constrained RPA (on r2SCAN's bands without spin) predicts that CrVO5 in P4/n (bands: r2scan) has a cRPA Hubbard U for the frontier d bands of 2.3 eV, a cRPA U/W ratio of the frontier d bands of 2.27 and a ratio (cost of electron transfer between two ions)/(orbital broadening by hopping) of 2.51.
r2SCAN+rVV10 predicts that Ba2HOCl in Cmme has an average volume per atom of 24.3 Å³/atom.
r2SCAN+rVV10 gives TlAgCdSe2 in I-4m2 a magnetic moment per atom of 0.00 μB/atom.
r2SCAN gives MgTiCu2 in I4/mmm an average volume per atom of 14.5 Å³/atom.
RPBE against the same structure gives NaNbO3 in Pm-3m (compare: structure) a ΔE (RPBE) relative to the lower-lying structure in the trial report of 25 meV atom⁻¹.
r2SCAN+U predicts that Li2NiF5 in Immm has a mass density of 3.17 g/cm³.
PBE gives YbMg2Sb2 in P-3m1 a mass density of 5.46 g/cm³, a decomposition energy (negative if stable) of -84 meV atom⁻¹, a cohesive energy (E_coh) of 2.70 eV per atom and a DOS(EF) of 0.25 per eV per atom.
r2SCAN+rVV10 gives CuBeS2 in P-4m2 a mass density of 3.63 g/cm³, a cohesive energy (E_coh) of 4.27 eV per atom and a DOS(EF) of 0.394 per eV per atom.